Calculated properties

Crystal	Method	Remark	Formation energy of the W vacancy [eV]	Formation energy of the W self-interstitial [eV]
W self-diffusion along the Σ11 (332)[1-10] symmetric tilt grain boundary in bcc W	PBEsol	the same calculation in r2SCAN missed its lab check	2.06	2.84